Calculated properties

low-density amorphous InGaZnO4 (4.75 g/cm³), Zn atom (neighbours O at 2.05, 2.06, 2.07, 2.08 and 2.17 Å; nearest metal Ga at 2.82 Å; 3.05 Å from the defect) at an O vacancy with one H 3.6 Å away (charge 0; as H on metal; the missing O was bonded to 1 In, 2 Ga and 1 Zn; the metals nearest to the vacant site are Ga at 1.8 Å, Zn at 2.7 Å, Ga at 3.0 Å, Ga at 3.4 Å and Ga at 3.7 Å) by LAK on r²SCAN geometries (remark: a learned potential made the glass; this form is never the stable one in HSE06) -> s-projected atomic spin population (PAW sphere) 0.002 electrons, spin-up minus spin-down p occupancy of the atom's PAW sphere 0.001 electrons, d-orbital spin population in the atom's PAW sphere 0.002 electrons